Computed values

Formula & Symmetry & Theory & Result \\
\hline
Ir2CrGa & I4/mmm & DFT (r2SCAN) & E_f -0.40 eV per atom \\
Ti3TeS8 & R-3m & r2SCAN+rVV10 & splitting of the top two valence bands 0.40 eV \\